DFT results

formula	case	theory	remark	result
rupture of the Hf-O bond in Hf(OH)$_3$-OTi(OH)$_3$, a doped or mixed HfO$_2$ cluster model, by HCl (aq)	3 extra explicit H2O, [preassociated etchant] = 1 M, via initial coordination of the entering group to the metal	B3LYP-D4/C-PCM	this method missed its lab check; the metal has fewer neighbors than in many solids, so may react far more easily than its film; the metal may hold too few waters; ωB97M-V's barriers on metals are below measured ones; forms with a further bridge, which can be much lower, were left out	Gibbs free energy rise ΔG (25 °C, between the two barrier-defining points of ωB97M-V) 82.9 kJ mol⁻¹
Si(100)-2×1 saturated with coadsorbed OH and H (one pair per dimer, all OH on one side of the row)	reaction O-H* + Si2Cl6 → O-Si(SiCl3)Cl2* + HCl (first ligand exchange; SiCl3 = trichlorosilyl), periodic cell with a 1.18 nm² cross section	r²SCAN+rVV10	its k-points omit Γ, so the gap may be too wide	slab LUMO energy relative to vacuum after the reaction step (any gaseous product removed) -3.63 eV
neodymium-doped ZrO$_2$ in the polar Pca2_1 phase, Nd on 6.25% of cation sites with compensating V_O on 1.56% of O sites	one Zr$_{30}$Nd$_2$O$_{63}$ quasi-random supercell as a single-domain (111) film, equibiaxial strain of -2%, Voigt axes set with 1 on the long axis and 3 on the polarization vector counted from the fluorite structure	LDA	not checked against measurements; functionals disagree widely	d$_{33}$,f along the film normal -3.56 pm/V
In-Ga-Zn oxide (amorphous, 4:1:1 metal atomic ratio)	O atom (bonded to 3 In and 1 Zn; 3.57 Å from the defect) at interstitial H (charge +1; as a hydroxyl; nearest metals In at 2.5 Å, In at 2.5 Å, In at 2.8 Å, In at 3.0 Å and In at 3.3 Å)	HSE06 on r²SCAN geometries	such values missed their lab check; a learned potential made the glass	¹⁷O quadrupole coupling constant (C_Q) -2.33 MHz